HISS gives HfZrLiAg (No. 99) a computed band gap of 0.00 eV.

LAK predicts that VTa2N3 (No. 155) has a formation energy of -1.24 eV per atom.

r2SCAN+D3(BJ) predicts that HfMoS3Te (No. 156) (at p = 2 GPa) has a density of states within about 0.2 eV of the Fermi level of 0.568 states/eV per atom.

MACE-MPA-0 (machine-learned potential) predicts that LuSc3Ti2Co6 (Cm) has a shear modulus (Hill average) of 50.80 GPa, a Young's modulus (Hill average) of 133.2 GPa, a highest zone-centre vibration of the computed cell of 262.7 cm⁻¹, an energy of mixing from Sc2TiCo3 and Lu2TiCo3 in the Cmmm structure of 6.025 meV/atom, a Poisson's ratio (Hill average) of 0.311 and a longitudinal speed of sound in a polycrystal of 5.114 km/s.